The P_{Ge}–O_{i} pair in zinc-blende SiGe (an ordered alloy, charge -1, C2v symmetry, local vibrational mode: the 8th highest of 8, in a phonon gap) was studied in DFT (r2SCAN) (remark: its lab check passed, but had no case like this), where its harmonic wavenumber ν̃ equals 263 cm-1 and its harmonic wavenumber after ¹⁶O → ¹⁸O isotopic substitution of the defect's oxygen equals 259 cm-1. The band of the antisymmetric Si-O stretch of O bonded to C and Si (one mode per cell) at the reacting site after the step O-H* + SiPh(OMe)3 → O-SiPh(OMe)2* + MeOH on hydroxylated α-Al2O3(0001), with 15.3 bridging OH per nm² (1.4 nm² cell) was studied in rev-vdW-DF2 (remark: such values missed their lab check in r2SCAN+rVV10; the product may have lower forms), where its band position (harmonic approximation) equals 753 cm-1. Within rev-vdW-DF2, the band of the O-H stretch of hydrogen-bonded OH bonded to two Hf (the lower in wavenumber of 2 such; one mode per cell) at the reacting site after the step O-H* + SiCl4 → O-SiCl3* + HCl on hydroxylated monoclinic HfO2(-111), with 2.3 terminal OH and 2.3 bridging OH per nm² (1.3 nm² cell) (remark: such values missed their lab check in r2SCAN+rVV10; the product may have lower forms) is found to have a band position (harmonic approximation) of 3064 cm-1. Within r2SCAN+rVV10, the band of the Si-O stretch of OH bonded to Si (the 2nd highest in wavenumber of 3 such; one mode per cell) at the reacting site after the step (O)2Hf(NEtMe)2* + H2O → (O)2Hf(NEtMe)(OH)* + HNEtMe (earlier: Hf(NEtMe)4 binds at O-H and loses NEtMe as HNEtMe, then the grafted group loses NEtMe as HNEtMe to another O-H) on amorphous SiO2 surface model (OH coverage = 4.1 nm⁻²) (in-plane cell area of 1.5 nm²) (remark: such values missed their lab check in r2SCAN+rVV10; one small patch, and a learned potential made the glass; the product may have lower forms) is found to have a band position (harmonic approximation) of 1016 cm-1. Within rev-vdW-DF2, the band of the symmetric Ru-F stretch of F bonded to two Ru (one mode per cell) at the reacting site after the step WF6 → WF5* + F* on (2×2)-O/Ru(0001), 0.25 ML in hcp hollow sites (in-plane cell area of 1.0 nm²) (remark: such values missed their lab check in r2SCAN+rVV10; the product may have lower forms) is found to have a band position (harmonic approximation) of 402 cm-1. Within rev-vdW-DF2, the band of the symmetric Si-C stretch of CH3 bonded to Si (one mode per cell) at the reacting site after the step O-H* + SiMe3(NMe2) → O-SiMe3* + HNMe2 on amorphous InGaZnO4 surface model (OH coverage = 6.9 nm⁻²) (in-plane cell area of 1.2 nm²) (remark: such values missed their lab check in r2SCAN+rVV10; one small patch, and a learned potential made the glass; the product may have lower forms) is found to have a band position (harmonic approximation) of 612 cm-1. Within RPBE at r2SCAN's lattice, the Li_{Ga}–P_{N} pair in wurtzite gallium nitride (charge -2, C3v symmetry, local vibrational mode: the 2nd highest of 7, mostly of atoms other than the defect's Li, 2-fold degenerate) (remark: may lie within the host's longitudinal optical band) is found to have a harmonic wavenumber ν̃ of 743 cm-1. The C_{S}–Se_{S} pair in molybdenite (molybdenum disulfide) (space group P6_3/mmc) (2H polytype, at the measured lattice, charge 0, C3v symmetry, local vibrational mode: the 3rd highest of 3, mostly of atoms other than the defect's C, 2-fold degenerate, in a phonon gap) was studied in DFT-PBEsol (remark: its lab check passed, but had no case like this), where its harmonic wavenumber ν̃ equals 243 cm-1.